Computed values

1. ditantalum nitride (Ta2N) (#162), B bound to the N vacancy, the lowest of the inequivalent N sites, B coordinated by 6 Ta, vacancy formation included, B referenced to α-rhombohedral B, removed N to the pure element: PBEsol on rescaled r2SCAN geometries (remark: not checked against measurements) solution energy E_sol excluding zero-point energy 1.56 eV